{"formula": "ZrHfN2", "sg": "P4/mmm", "xc": "r2SCAN+rVV10", "enthalpy of formation [eV per atom]": -2.07}
{"formula": "AgNa3O", "sg": "Pm-3m", "case": "under biaxial strain of -2.4% in the (001) plane", "xc": "DFT (r2SCAN)", "remark": "doubtful: the result may have an error that comes from the set-up or the analysis; without LO-TO splitting", "ω_max(Γ) [cm-1]": 438}
{"formula": "GaSbSeTe2", "case": "sheet", "xc": "MACE-MPA-0 (machine-learned potential)", "remark": "without LO-TO splitting", "ω_max(Γ) [cm-1]": 205}
{"formula": "manganese(II) fluoride (MnF2)", "sg": "P4_2/mnm", "case": "keeping the NiF2 lattice", "xc": "DFT (PBEsol)", "magnetic moment per atom [μB per atom]": 0.00}
{"formula": "wurtzite gallium phosphide", "xc": "GFN1-xTB (tight binding)", "polycrystalline shear modulus in the Voigt-Reuss-Hill approximation [GPa]": 39.14, "isotropic Young's modulus in the Voigt–Reuss–Hill (VRH) scheme [GPa]": 98.77, "elastic modulus C11 [GPa]": 125.9, "elastic modulus C12 [GPa]": 46.27, "elastic modulus C13 [GPa]": 32.76, "elastic modulus C33 [GPa]": 146.5, "measured": "GaP (F-43m): shear modulus = 56.5 GPa, Young's modulus = 142 GPa"}
{"formula": "Mg4EuSrSb4", "sg": "P2/m", "xc": "PET-OMat-S (machine-learned potential)", "mean atomic volume [A^3/atom]": 30.3}
{"formula": "Ge3Si", "sg": "R3m", "case": "[0001]–[11-20] shear strain: +3.6%", "xc": "Tersoff (force field)", "lowest optical phonon frequency at Γ (imaginary shown as negative) [cm-1]": 116.6}
{"formula": "InCu", "sg": "Imma", "xc": "DFT (PBEsol)", "D(E) averaged from about 0.2 eV below to about 0.2 eV above EF [states/eV per atom]": 0.277, "average Fermi velocity [10⁵ m/s]": 10.77}
{"formula": "Mo2W2Nb", "sg": "Fmm2", "case": "under biaxial strain of +1.5% in the (001) plane", "xc": "DFT (PBEsol)", "distance from W to its farthest first-shell neighbor [Å]": 3.212, "lattice strain perpendicular to the (001) planes [%]": -1.354}
{"formula": "Al4Ni3", "sg": "C2/m", "xc": "DFT (PBEsol)", "mean atomic volume [A^3/atom]": 14.0}
{"formula": "ZnSn5O6", "sg": "Pmm2", "case": "-2% axial strain in the [010] direction", "xc": "r2SCAN+D3(BJ)", "strain-induced change in total energy [meV/atom]": 0.645, "uniaxial stress (tension positive) [GPa]": -0.572}
{"formula": "Li3Ag3Sn2", "sg": "R3m", "case": "+0.5% uniaxial strain along [1-100]", "xc": "CHGNet 0.3.0 (machine-learned potential)", "mean atomic volume [A^3/atom]": 18.2}
{"formula": "GaFe3Ta2", "sg": "P6_3/mmc", "xc": "PW91", "theoretical bandgap energy [eV]": 0.00}
{"formula": "Ru7Ti2Ta5", "sg": "P4/mmm", "case": "under biaxial strain of +1.5% in the (001) plane", "xc": "DFT (PBEsol)", "mean atomic volume [A^3/atom]": 15.2}
{"formula": "W2Se3S", "sg": "Cm", "case": "under biaxial strain of +3% in the (100) plane", "xc": "GFN1-xTB (tight binding)", "mean atomic volume [A^3/atom]": 19.1}
{"formula": "AlY2LaO6", "sg": "P3m1", "xc": "DFT (PBEsol)", "enthalpy of formation [eV per atom]": -3.21}
{"formula": "In6TeSe2S3", "sg": "Cm", "xc": "HSE06@PBE", "theoretical direct gap Eg,dir [eV]": 0.990}
{"formula": "fluorite-type cobalt disilicide", "sg": "Fm-3m", "xc": "DFT (PBE)", "elastic modulus C44 [GPa]": 83.58, "measured": "C44 = 84 GPa (single crystal, 298 K, ultrasonic)"}
{"formula": "hafnium titanate (HfTiO4)", "sg": "P-42_1m", "xc": "hybrid DFT (HSE06)", "theoretical bandgap energy [eV]": 3.95, "measured": "HfTiO4 (orthorhombic, Pbcn): optical gap = 3.42 eV (nanostructure, nanocrystalline sputtered film, allowed indirect transition, optical transmission)"}
{"formula": "YSc6N7", "sg": "R-3m", "xc": "DFT (LDA)", "remark": "doubtful: it includes the strain energy of another functional's geometry", "enthalpy of formation [eV per atom]": -2.34}
{"formula": "LaH2F", "sg": "P6/mmm", "case": "+1.6% [11-20] uniaxial strain, lateral dimensions fixed", "xc": "DFT (PBEsol)", "average nearest-neighbour interatomic distance [Å]": 2.338, "minimum first-shell coordination distance d_min of La [Å]": 2.305, "distance from La to its farthest first-shell neighbor [Å]": 2.413}
{"formula": "tetragonal perovskite lead titanate", "case": "+0.5% axial strain in the [001] direction", "xc": "DFT (PBEsol)", "lattice constant a [Å]": 3.871, "length of lattice vector c [Å]": 4.227, "ρ_calc [g/cm^3]": 7.946, "average nearest-neighbour interatomic distance [Å]": 1.995, "minimum first-shell coordination distance d_min of Pb [Å]": 2.493, "distance from Pb to its farthest first-shell neighbor [Å]": 2.786, "measured": "unstrained PbTiO3 (tetragonal perovskite, P4mm): a = 3.903, c = 4.152 Å; unstrained PbTiO3 (tetragonal, P4mm): density = 7.95 g/cm³ (single crystal, 293 K)"}
{"formula": "α-MnTe", "sg": "P63/mmc", "case": "-3% uniaxial strain along [0001]", "xc": "PET-OMat-S (machine-learned potential)", "remark": "doubtful: it relaxed to a cell whose proportions differ from the given one's by over 8%", "strain-induced change in total energy [meV/atom]": 3.720, "uniaxial stress (tension positive) [GPa]": -1.947}
{"formula": "Cu2GeO2", "sg": "C2/c", "xc": "DFT (PBEsol)", "me* [m_e]": 0.47}